When SiSe2 (Ibam) is measured, the density is 3.65 g/cm³. According to PBEsol, SiSe2 (P6222) has a density of 3.289 g/cm³, a mean distance to the nearest neighbour of 2.303 Å, a lattice constant a of 6.680 Å, a lattice constant c of 7.291 Å and a mean distance from the Se site to its 2 nearest neighbours of 2.303 Å.